Simulation summary

When MgSb4O8 (P-1) is calculated with HSE (remark: without LO-TO splitting), the ω_max(Γ) is 675 1/cm.
When Be2 S4 Se3 Zn5 (R3m, no. 160) is calculated with PET-OMAD-S (machine-learned potential) (remark: without LO-TO splitting), the ω_max(Γ) is 592 1/cm.
When Au1 Ti2 Zn1 (I4/mmm, no. 139) is calculated with HSE (remark: without LO-TO splitting), the ω_max(Γ) is 273 1/cm.
We ran HISS on Ge3 Si1 Sr1 (I4mm, no. 107) (remark: without LO-TO splitting) and found that its ω_max(Γ) is 328 1/cm.
We ran GGA-PBEsol on S2 Se1 Sn4 Te1 (R3m, no. 160) (remark: without LO-TO splitting) and found that its ω_max(Γ) is 216 1/cm.
We ran r²SCAN on Mo5 Ta1 (Cmmm, no. 65) (remark: without LO-TO splitting) and found that its ω_max(Γ) is 260 1/cm.
When Al1 B1 Cr2 (P6₃/mmc, no. 194) (-1.6% [11-20] uniaxial strain) is calculated with HSE (remark: without LO-TO splitting), the ω_max(Γ) is 755 1/cm.
We ran PET-MAD-S 1.6 (machine-learned potential) on Al1 Mo1 Nb1 Rh1 (P4mm, no. 99) (remark: without LO-TO splitting) and found that its ω_max(Γ) is 320 1/cm.
We ran GGA-PBEsol on Ag1 Si2 Sr1 Zn1 (I-4m2, no. 119) (remark: without LO-TO splitting) and found that its ω_max(Γ) is 415 1/cm.
When Fe1 Ru1 Sn1 Zr1 (F-43m, no. 216) is calculated with r²SCAN (remark: without LO-TO splitting), the ω_max(Γ) is 230 1/cm.
When Pd3In (Pmmn) is calculated with PET-MAD-S 1.6 (machine-learned potential) (remark: without LO-TO splitting), the ω_max(Γ) is 200 1/cm.
When SrCuF4 (I4/mcm) is calculated with HSE (remark: without LO-TO splitting), the ω_max(Γ) is 493 1/cm.
When Ag2 Te4 Ti1 Zn1 (I-4, no. 82) is calculated with BEEF-vdW (remark: without LO-TO splitting), the ω_max(Γ) is 258 1/cm.
When Cu1 Zn2 Zr3 (P4/mmm, no. 123) is calculated with r²SCAN (remark: without LO-TO splitting), the ω_max(Γ) is 191 1/cm.
We ran PET-OMat-S+D3(BJ) (machine-learned potential) on F6 Ga1 In1 K1 Na1 (F-43m, no. 216) (under +4.5% shear between [001] and [110]) (remark: without LO-TO splitting) and found that its ω_max(Γ) is 512 1/cm.
We ran GGA-PBEsol on Cs1 Rb2 Se4 Ta1 (I-42m, no. 121) (remark: without LO-TO splitting) and found that its ω_max(Γ) is 268 1/cm.
We ran PET-OMAD-S (machine-learned potential) on Mo1 Pt6 Zn1 (P4/mmm, no. 123) (remark: without LO-TO splitting) and found that its ω_max(Γ) is 213 1/cm.
We ran SevenNet-0 (machine-learned potential) on Ag1 Br4 Li3 (I-42m, no. 121) (remark: without LO-TO splitting) and found that its ω_max(Γ) is 314 1/cm.
We ran GGA-PBEsol on Pb5 S1 Se2 Te2 (R3m, no. 160) (remark: without LO-TO splitting) and found that its ω_max(Γ) is 193 1/cm.
We ran r²SCAN+D3(BJ) on Hf2 S1 Se5 Sn1 (Cm, no. 8) (remark: without LO-TO splitting) and found that its ω_max(Γ) is 297 1/cm.
We ran GGA-PBEsol on Pd1 V5 (Cmmm, no. 65) (-0.75% [001] uniaxial strain) (remark: without LO-TO splitting) and found that its ω_max(Γ) is 292 1/cm.
When Al1 Mn4 Tl1 (Cmmm, no. 65) is calculated with r²SCAN (remark: without LO-TO splitting), the ω_max(Γ) is 348 1/cm.
We ran GAM on Cd1 Hg3 Te4 (R3m, no. 160) (external pressure of 0.5 GPa) (remark: without LO-TO splitting) and found that its ω_max(Γ) is 129 1/cm.
When Ca4N2ClI (P-6m2) (at 2 GPa) is calculated with GGA-PBEsol (remark: without LO-TO splitting), the ω_max(Γ) is 499 1/cm.